Computed values

r²SCAN+DMFT at 600 K with a fixed double counting gives Co2PdBi2 (space group I4/mmm) (double counting: fixed, bands: r2scan, kelvin: 600) a magnetic ions' share of the states at the poorer edge of the gap by DMFT, taken as 0 if there is no gap or a wide band sets it of 0.00 %.
DFT-r2SCAN gives Fe2Rh (space group P-3m1) a volume of 13.0 Å³/atom.
r²SCAN+DMFT at 600 K with a fixed double counting, paramagnetic predicts that LiCo2Ga (space group I4/mmm) (double counting: fixed, bands: r2scan, kelvin: 600) has a paramagnet's gap by DMFT of 0.0 eV.
r²SCAN+U predicts that NiTiGeO5 (space group P-1) has a density of 5.31 g/cm³.
DFT-r2SCAN gives thallium orthosilicate (Tl4SiO4) (space group P4_2/n) a net moment of 0.00 μB/atom.
r²SCAN+rVV10 predicts that Zn3SeS2 (space group P3_1) has a density of 4.61 g/cm³, an energy above competing phases of 6 meV/atom and a cohesive energy of 3.22 eV/atom.
DFT-r2SCAN gives WNiCu2 (space group Pm) a net moment of 0.00 μB/atom.
r²SCAN+U gives Cu2FeAlO5 (space group P-1) a density of 5.24 g/cm³ and an energy above competing phases of 81 meV/atom.